At the RPBE//r²SCAN+rVV10 level, the etch step (*Si)Si(OH)3 + HF(g) → *SiH + SiF(OH)3(g) (HF breaking the last Si-Si back bond; once the site has reacted with 2 H2O) on H-terminated Si(100)-(2×1), one H per dimer atom (1.18 nm² surface cell) (remark: r2SCAN+rVV10 missed its lab check on barriers) shows an Ea from the adsorbed state of 1.58 eV, a ΔETS (relative to the separated reactants) of 1.35 eV and a reverse activation energy from the adsorbed products of 3.13 eV. According to harmonic transition-state theory on RPBE//rev-vdW-DF2, the reaction cyclo[C(CH2CH3)CH2CH2CH2CH2]* → cyclo[C(CH2CH3)CH2CH2CH2CH]* + H* on Si-terminated NiSi2(111) has a log10 k_fwd (s⁻¹) at 200 °C of -0.4, a log10 k_fwd (s⁻¹) at 300 °C of 2.0, a log10 k_fwd (s⁻¹) at 400 °C of 3.8 and a log10(k_rev/s⁻¹) at 300 °C, per site at unit coverages of 5.6.